Crystal & Symmetry & Functional & Bulk modulus B [GPa] & lab value \\
\hline
Mn₆NbV₂ & I4/mmm, No. 139 & DFT (r2SCAN) & 100 & - \\
Mn₃Ni & P6₃/mmc, No. 194 & DFT (r2SCAN) & 114 & - \\
Cu₄FeIn₈Mn₃O₂₀ & Pm, No. 6 & r2SCAN+U & 161 & - \\
Ti7V17O56 & P-1 & r2SCAN+U & 20 & - \\
Hg2AuGaTe4 & I-42m & r2SCAN+rVV10 & 49 & - \\
aragonite calcium carbonate & - & DFT (r2SCAN) & 77 & bulk modulus 64.8 GPa (aragonite, powder, K0' = 4, high-pressure X-ray diffraction) \\
HfMgO₆ScTi & R3, No. 146 & DFT (r2SCAN) & 179 & - \\
VMn3Al2C2 & P63/mmc & DFT (PBEsol) & 182 & - \\
CaCuSn & P6₃/mmc, No. 194 & DFT (r2SCAN) & 49 & - \\
SrHf2H6 & P4/nmm & DFT (r2SCAN) & 89 & - \\
HgReCl6 & P-31c & r2SCAN+rVV10 & 14 & - \\
CaO₄Ti₂ & Pmmn, No. 59 & r2SCAN+U & 125 & - \\
ordered U₂Co₂Ga₀.₅Al₀.₅ & P4/m, No. 83 & DFT (PBEsol) & 165 & - \\
spinel MgTe₄Y₂ & - & DFT (r2SCAN) & 43 & - \\
ordered CrSeI₀.₅Br₀.₅ & Pmm2, No. 25 & r2SCAN+rVV10 & 29 & - \\
As₂Ca₃Fe₂La₂N₆Nb₂S & I4/mmm, No. 139 & DFT (r2SCAN) & 98 & - \\